With HISS, we obtain for Al<sub>2</sub>CO in P-4m2 a calculated energy band gap of 2.54 eV.
With HSE06, we obtain for CdGeBr<sub>6</sub> in R-3 a calculated energy band gap of 1.61 eV.
Calculations on RbMg<sub>4</sub>P<sub>2</sub>Bi in R-3m with optB86b-vdW yield a calculated energy band gap of 0.92 eV.
With mBJ, we obtain for Ga<sub>4</sub>SnBi<sub>2</sub>Se in I-42m a calculated energy band gap of 0.00 eV.
With HSEsol, we obtain for GeSi2 in Imma a calculated energy band gap of 0.97 eV.
With HSE06+D3(BJ), we obtain for NbOI<sub>3</sub> in C2/m a calculated energy band gap of 1.36 eV.
With r²SCAN, we obtain for RuPSe in P2<sub>1</sub>/c (+0.75% biaxial strain in the (001) plane) a calculated energy band gap of 0.38 eV.
With WC, we obtain for CsCaP in P4/nmm a calculated energy band gap of 1.63 eV.
With HISS, we obtain for α-B (-1.2% biaxial strain in the (0001) plane) a calculated energy band gap of 2.02 eV. Experiment gives unstrained B (phase not stated) a band gap of 1.55 eV (298 K).
With HSE06, we obtain for YScRhNi in F-43m a calculated energy band gap of 0.00 eV.
Calculations on HgZn<sub>3</sub>S<sub>2</sub>Se<sub>2</sub> in Pm (+3% uniaxial strain along [100]) with SOGGA yield a calculated energy band gap of 0.67 eV.
With HISS, we obtain for YHfPdCu in F-43m a calculated energy band gap of 0.00 eV.
With PBEsol, we obtain for Ti<sub>2</sub>RuZn in P4/mmm a calculated energy band gap of 0.00 eV.
With HSE06, we obtain for InZrY$_2$O in P4/mmm, No. 123 a calculated energy band gap of 0.00 eV.
Calculations on orthorhombic ZnAg2GeS2Se2 in Fmm2 with HSE12 yield a calculated energy band gap of 1.42 eV.
Calculations on Zn3Al in C2/m (+2% biaxial strain in the (010) plane, other dimensions held) with HISS yield a calculated energy band gap of 0.00 eV.
Calculations on AlSiSe in R-3m (on the lattice of AlSiS) with HSE06 yield a calculated energy band gap of 1.47 eV.
Calculations on AgBC<sub>4</sub>N<sub>4</sub> in P-43m (-3% uniaxial strain along [001]) with HISS yield a calculated energy band gap of 6.63 eV.
Calculations on AgGaO<sub>2</sub> in I-42d (+1.2% uniaxial strain along [110]) with PBEsol yield a calculated energy band gap of 0.00 eV. Experiment gives unstrained AgGaO2 (α, delafossite, R-3m) a band gap of 2.38 eV.
Calculations on trigonal Cu4SSeTe2 in P3m1 (+1% biaxial strain in the (10-10) plane) with HISS+SOC yield a calculated energy band gap of 0.00 eV.
Calculations on PbCd<sub>5</sub>Te<sub>2</sub>S<sub>4</sub> in P1 with HSE06 yield a calculated energy band gap of 2.08 eV.
Calculations on AlSb with HSE06 yield a calculated energy band gap of 1.78 eV. As measured, AlSb (F-43m) has a band gap of 1.58 eV (sphalerite, 300 K, indirect).
With GW (G0W0@PBE), we obtain for GaAl<sub>2</sub>P<sub>3</sub> in P3m1 (+3% uniaxial strain along [0001], other dimensions held) a calculated energy band gap of 2.10 eV.
With AM05+SOC, we obtain for ZrSnSe<sub>3</sub>Te in P3m1 a calculated energy band gap of 0.00 eV.
With HSE06, we obtain for Ga3AlAs2Sb2 in P3m1 a calculated energy band gap of 0.22 eV.
Calculations on Li<sub>3</sub>RhO<sub>4</sub> in Cmmm (+2% biaxial strain in the (010) plane, other dimensions held) with HSE06 yield a calculated energy band gap of 2.21 eV.
With HSE06, we obtain for Ca<sub>2</sub>MgS<sub>3</sub> in Cc a calculated energy band gap of 4.51 eV.
With r²SCAN, we obtain for Ti<sub>2</sub>TaAl<sub>3</sub> in P-3m1 a calculated energy band gap of 0.00 eV.
With HSE06, we obtain for HgCdSeTe in I2<sub>1</sub>2<sub>1</sub>2<sub>1</sub> a calculated energy band gap of 0.56 eV.
Calculations on rock-salt CaO in Fm-3m (+3.6% shear strain between [110] and [001]) with HSE06 yield a calculated energy band gap of 5.24 eV. Measurements on unstrained CaO (Fm-3m) find a band gap of 7.0 eV.
With B3PW91, we obtain for Cd<sub>3</sub>HgTe<sub>4</sub> in R3m (+0.75% uniaxial strain along [1-100]) a calculated energy band gap of 1.11 eV. Experimentally, Cd0.75Hg0.25Te (alloy, F-43m) has an optical gap of 1.03 eV (film, electrodeposited, annealed at 300 C, optical absorption).
Calculations on BeCd<sub>4</sub>S<sub>2</sub>Se<sub>3</sub> in Imm2 with AM05 yield a calculated energy band gap of 0.90 eV.